Within r²SCAN, ZrAuPb (Pnma) is found to have an energy of formation of -0.24 eV/atom.